Crystal	Symmetry	Method	Remark	Result
SrSnTeO$_{6}$(10$\bar{1}$1)	P312	r2SCAN	may be polar	E$_{surf}$ 1.1 J/m^2
murdochite-type Ni$_{6}$MnO$_{8}$(111)	-	PBEsol	-	E$_{surf}$ 1.5 J/m^2
TiNb$_{2}$C$_{2}$(10$\bar{1}$)	C2/c	RPBE	-	RPBE-calculated nitrogen adsorption energy ΔE_N* -3.13 eV
Fe$_{12}$SiB$_{5}$	Immm	r2SCAN	-	atomic volume 10 A^3/atom